Calculated properties

## HfTiCSb (space group No. 187)
r2SCAN meta-GGA results
average partial charge on hafnium by Bader partitioning: 1.67 e
average partial charge on titanium by Bader partitioning: 1.52 e
average partial charge on carbon by Bader partitioning: -2.18 e
average partial charge on antimony by Bader partitioning: -1.00 e

## La2NiIn10 (space group No. 139)
r2SCAN meta-GGA results
first-neighbor distance r(In–In): 2.71 Å
shortest Ni–In bond length: 2.76 Å
shortest La–In bond length: 3.48 Å

## Mg11Au4In9 (space group No. 65)
r2SCAN meta-GGA results
shortest Mg–Au bond length: 2.76 Å
shortest Au–In bond length: 2.94 Å
shortest Mg–In bond length: 3.05 Å

## TaHSe2 (space group R3m)
r2SCAN+rVV10 results
energy spacing of the two uppermost valence bands: 0.56 eV

## SrRh4In2Ge4 (space group No. 121)
r2SCAN meta-GGA results
principal EFG component Vzz at the Sr site: 0.76 ×10²¹ V/m²
quadrupole asymmetry parameter for strontium: 0.00
absolute value of eQV_zz/h at the strontium nucleus: 5.62 MHz
highest nuclear quadrupole resonance frequency of strontium: 0.937 MHz
principal EFG component Vzz at the Rh site: -6.98 ×10²¹ V/m²
quadrupole asymmetry parameter for rhodium: 0.16

## K3HgBr5 (space group No. 140)
r2SCAN+rVV10 results
shortest Hg–Br bond length: 2.61 Å
shortest K–Br bond length: 3.19 Å

## NiRhSe6 (space group P-1)
r2SCAN meta-GGA results
shortest Ni–Se bond length: 2.29 Å
first-neighbor distance r(Se–Se): 2.29 Å
shortest Rh–Se bond length: 2.47 Å

## Ni4GaAl3 (space group P4/mmm)
r2SCAN meta-GGA results
intraband plasma frequency: 6.98 eV
RMS Fermi velocity: 7.45 ×10⁵ m/s
ρλ: 7.65 ×10⁻¹⁶ Ω m²
lowest free-carrier plasma energy: 6.77 eV
largest principal plasma frequency: 7.09 eV
resistivity scaling figure of merit ρλ for the best axis: 7.41 ×10⁻¹⁶ Ω m²

## Gd6CoTe2 (space group No. 189)
r2SCAN+rVV10 results
Gd-5d N(EF) per eV per Gd atom: 0.82
Gd-4f N(EF) per eV per Gd atom: 0.043
Co-3d N(EF) per eV per Co atom: 0.99
Te-5s N(EF) per eV per Te atom: 0.015
Te-5p N(EF) per eV per Te atom: 0.074

## HfTiGe4 (space group No. 38)
r2SCAN meta-GGA results
colour parameter L*: 79
colour parameter a*: 2
b* (CIELAB color): 0.00
chroma in the CIE L*a*b* colour space: 2

## FeCoIr3 (space group No. 160)
r2SCAN meta-GGA results
D(EF) with spin-orbit interaction: 0.97 per eV per atom
cohesive energy Ec including the spin-orbit interaction: 5.70 eV per atom

## Cs3LuSb2O6 (space group P-3m1)
r2SCAN meta-GGA results
average QTAIM atomic volume of Cs: 33.5 Å^3
average QTAIM atomic volume of Lu: 12.2 Å^3
average QTAIM atomic volume of Sb: 27.3 Å^3
average QTAIM atomic volume of O: 15.8 Å^3